First-principles data

Calculations on 4H-SiC (P63mc) (-0.75% biaxial strain in the (0001) plane) with DFT-PBE yield a ΔE vs. the undeformed cell of 2.218 meV/atom and an average in-plane stress (tensile positive) of -4.501 GPa.
With rigid-ion Morse (force field), we obtain for ZrTi3O8 (Pm) (+2% uniaxial strain along [100], other dimensions held) a ΔE vs. the undeformed cell of 3.543 meV/atom and a stress along the uniaxial loading direction (positive for tension) of 3.329 GPa.
Calculations on tetragonal ordered Hf0.25Zr0.25Ti0.5O2 (P422, no. 89) (uniaxial [110] strain of -1.5%) with DFT-PBEsol yield a ΔE vs. the undeformed cell of 1.442 meV/atom and a stress along the uniaxial loading direction (positive for tension) of -2.799 GPa.
With DFT-PBE, we obtain for tetragonal Pb3STe2 (I4/mmm, no. 139) (uniaxial [001] strain of +2.4%) a ΔE vs. the undeformed cell of 5.463 meV/atom and a stress along the uniaxial loading direction (positive for tension) of 2.057 GPa.
With CHGNet 0.3.0+D3(BJ) (machine-learned potential), we obtain for monoclinic SiO2 (C2, no. 5) ((001) in-plane biaxial strain of +2%, no out-of-plane cell relaxation) a ΔE vs. the undeformed cell of 5.018 meV/atom and an average in-plane stress (tensile positive) of 2.373 GPa.
With PET-MAD-S 1.6 (machine-learned potential), we obtain for rhombohedral YOF ((0001) in-plane biaxial strain of +2.4%, no out-of-plane cell relaxation) a ΔE vs. the undeformed cell of 14.50 meV/atom and an average in-plane stress (tensile positive) of 6.936 GPa.
Calculations on monoclinic InGaO3 (-1.5% strain along [010], no Poisson relaxation) with PBE+D4 yield a ΔE vs. the undeformed cell of 2.504 meV/atom and a stress along the uniaxial loading direction (positive for tension) of -4.301 GPa.
With PET-MAD-S 1.6 (machine-learned potential), we obtain for monoclinic YNbO4 (P2/c, no. 13) ((001) in-plane biaxial strain of +2.4%, no out-of-plane cell relaxation) a ΔE vs. the undeformed cell of 14.54 meV/atom and an average in-plane stress (tensile positive) of 7.402 GPa.
Calculations on NbMoN2 (P-3m1) (+3% shear strain between [1-100] and [0001]) with PET-MAD-S 1.6 (machine-learned potential) yield a ΔE vs. the undeformed cell of 7.673 meV/atom and a τ_shear of 7.914 GPa.
Calculations on trigonal Al2NP (P3m1, no. 156) (biaxial ε_∥ = -2%, (0001) plane) with PBEsol+D3(BJ) yield a ΔE vs. the undeformed cell of 9.100 meV/atom and an average in-plane stress (tensile positive) of -5.072 GPa.
With MACE-MPA-0 (machine-learned potential), we obtain for orthorhombic Pd5NiGe3 (Amm2, no. 38) (uniaxial [010] strain of +1.2%) a ΔE vs. the undeformed cell of 0.692 meV/atom and a stress along the uniaxial loading direction (positive for tension) of 1.210 GPa.
Calculations on orthorhombic NaCoCl3 (Cmcm, no. 63) (biaxial ε_∥ = +1.6%, (001) plane) with MACE-MPA-0 (machine-learned potential) yield a ΔE vs. the undeformed cell of 2.213 meV/atom and an average in-plane stress (tensile positive) of 1.010 GPa.